Hf3ZrO8 [P-4m2], -1.2% biaxial strain in the (001) plane by DFT (PBE) → lattice constant a 3.554 Å, lattice constant c 10.54 Å, density 9.413 g/cm³, mean distance to the nearest neighbour 2.056 Å, shortest distance from Hf to its first shell of neighbours 2.053 Å, strain normal to the (001) plane 0.543 %